DFT results

3rd TS for Ge-Si cleavage with OH⁻(aq) as the etching species and the Ge(SiH3)(OH)2-SiH3 cluster standing in for SiGe, 6 further explicit waters, etchant at 1 mol/L, associative path; at this point: H transfer
functional: B3LYP-D4/C-PCM
Ge–Si_LG distance (LG: leaving group): 4.074 Å
magnitude of the imaginary frequency ν‡: 1115 cm⁻¹